First-principles data

Task: estimate the r2SCAN result for the (0001) surface of SbSiTe3 in R-3.
Answer: surface energy γ 0.04 J/m²

Q: What does r2SCAN+rVV10 give for monoclinic Sc2Si2O7(110)/cubic Si(111)?
A: The shortest nearest-neighbor distance across the interface is 1.71 Å.

Task: estimate the r2SCAN+rVV10 with HSE06 band edges result for the WSSe/TiNBr vdW heterojunction (remark: unreliable, as it has next to no gap).
Answer: conduction band lineup (WSSe measured from TiNBr) 1.69 eV

Q: What does r2SCAN+rVV10 give for monolayer PdSe2 on Ag(100)?
A: The ideal work of separation (unrelaxed) is 1.01 J/m², the interface distance d is 2.37 Å, the contact work function is 4.29 eV and the vacuum-level shift ΔE_vac upon sheet adsorption is 0.261 eV.

As measured, the interface of WSe2 with MoS2 has a valence band offset of 0.83 eV (WSe2's edge is the higher, stacked monolayer heterobilayer) and a conduction band offset of 0.76 eV (WSe2's edge is the higher, monolayer heterobilayer with finite twist angle, at K, micro-XPS with STM/STS).
Task: estimate the r2SCAN+rVV10 with HSE06 band edges result for hexagonal MoS2(0001)/hexagonal WSe2(0001), coincidence cell 2.
Answer: valence band lineup (MoS2 measured from WSe2) -0.629 eV and conduction band lineup (MoS2 measured from WSe2) -0.598 eV

Q: What does r2SCAN+rVV10 give for hexagonal Zr(0001)/fcc Cu(111), coincidence cell 2?
A: The work of separation is 3.69 J/m², the shortest nearest-neighbor distance across the interface is 2.58 Å and the Φ(Zr) − Φ(Cu) is -0.603 eV.

Q: What does r2SCAN+rVV10 with HSE06 band edges give for CsCl-type TlCl(110) with a fcc Al(110) overlayer (remark: this method failed a lab check: a barrier's change between two metals on one substrate)?
A: The n-type barrier height is 0.00885 eV and the p-type barrier height is 2.26 eV.

Task: estimate the r2SCAN+rVV10 with HSE06 band edges result for rhombohedral ZnSnF6(11-20)/tetragonal MgF2(100).
Answer: valence band lineup (ZnSnF6 measured from MgF2) 0.237 eV and conduction band lineup (ZnSnF6 measured from MgF2) -3.07 eV